Computed values

PET-OMat-S (machine-learned potential) run on ordered SnSe0.8Te0.2 (space group C2/m) (remark: without LO-TO splitting) finished: maximum zone-center phonon frequency (no LO-TO splitting) = 126 cm-1
PBE run on ordered Zr0.5Ti0.5O2 (space group I4_1/amd), +0.5% biaxial strain in the (100) plane finished: harmonic average of the effective mass of holes over crystal directions = 3.140 m₀, strain energy = 0.571 meV per atom, average of the two in-plane principal stresses (tension taken as positive) = 1.695 GPa